According to rev-vdW-DF2, the reaction cyclo[C(CH(CH)(CH2))CCHC(CH3)(O)CCH]* → CH3C(O)CCHC(CCH)CH(CH)CH2* on Ru(10-15) (remark: this method missed its lab check) has an activation energy (Ea) relative to the adsorbed reactant state of 1.05 eV.

According to rev-vdW-DF2, the reaction Co(NO)* → Co* + NO* on Co/Si-terminated CoSi(100) precovered with 15.4 Si per nm² (1.17 nm² cell) (remark: this method missed its lab check on clean surfaces' barriers; the surface itself rearranges; the program warned about an electronic state; the layer rearranges into a higher form than its reference, and a lower one may exist) has an activation energy (Ea) relative to the adsorbed reactant state of 0.84 eV and a TS energy shift, covered minus clean surface, gas-referenced of -1.00 eV.

At the optB88-vdW//rev-vdW-DF2 level, Rh(211): cyclo[C(CO)CHCHCHCH]* → cyclo[C(C)CHCHCHCH]* + O* (remark: the same calculation in rev-vdW-DF2 missed its lab check) shows an activation energy (Ea) relative to the adsorbed reactant state of 0.94 eV and an ETS relative to the gas-phase reactant of -2.66 eV.

At the RPBE//rev-vdW-DF2 level, BHF(ads) → BF(ads) + H(ads) on the Mo(321) surface shows an activation energy (Ea) relative to the adsorbed reactant state of 0.09 eV.

According to r²SCAN+rVV10//rev-vdW-DF2, CH2CCCCH2(ads) → CH2CC(ads) + CH2C(ads) on ScSi(010) (Sc/Si termination, cell axes c < a < b) (remark: the same calculation in rev-vdW-DF2 missed its lab check) has an activation energy (Ea) relative to the adsorbed reactant state of 1.39 eV and an ETS relative to the gas-phase reactant of -2.25 eV.

At the r²SCAN+rVV10//rev-vdW-DF2 level, the reaction W(CO)5* → W(CO)4* + CO* on Si-terminated tetragonal WSi2(112) (remark: the same calculation in rev-vdW-DF2 missed its lab check) shows an activation energy (Ea) relative to the adsorbed reactant state of 0.78 eV.

At the rev-vdW-DF2 level, the reaction SiH4* → SiH3* + H* on Si-terminated CoSi2(111) precovered with 3.6 CO per nm² (1.12 nm² cell) (remark: this method missed its lab check on clean surfaces' barriers) shows an activation energy (Ea) relative to the adsorbed reactant state of 0.68 eV, an Ea,rev (from separately adsorbed products) of 1.15 eV and an ETS relative to the gas-phase reactant of 0.40 eV.

At the RPBE//rev-vdW-DF2 level, scission of chemisorbed CH3C(CH2)C(CH2)CH2 into adsorbed CH2C(CH2)C(CH2)CH2 and adsorbed H on CsCl-type RuSi(110) with Ru/Si termination shows an activation energy (Ea) relative to the adsorbed reactant state of 0.93 eV.

At the r²SCAN+rVV10//rev-vdW-DF2 level, the reaction SiCl3N(C(CH3)(NCH(CH3)2))(CH(CH3)2)* → SiCl2N(C(CH3)(NCH(CH3)2))(CH(CH3)2)* + Cl* on Ni/Si-terminated NiSi(111) (remark: the same calculation in rev-vdW-DF2 missed its lab check; a lower, chelated state may have been missed) shows an activation energy (Ea) relative to the adsorbed reactant state of 0.56 eV.

According to r²SCAN+rVV10//rev-vdW-DF2, the reaction AlHI2* → AlI2* + H* on Al/Sc-terminated Al3Sc(111) (remark: the same calculation in rev-vdW-DF2 missed its lab check) has an activation energy (Ea) relative to the adsorbed reactant state of 0.26 eV and an ETS relative to the gas-phase reactant of -2.03 eV.

According to optB88-vdW//rev-vdW-DF2, the reaction COOH* → COH* + O* on Ir(111) (remark: the same calculation in rev-vdW-DF2 missed its lab check) has an activation energy (Ea) relative to the adsorbed reactant state of 1.80 eV.

According to RPBE//rev-vdW-DF2, the reaction Ti(N(CH3)2)N* → Ti(N(CH3)2)* + N* on N/Ti-terminated TiN(100) has an activation energy (Ea) relative to the adsorbed reactant state of 3.34 eV.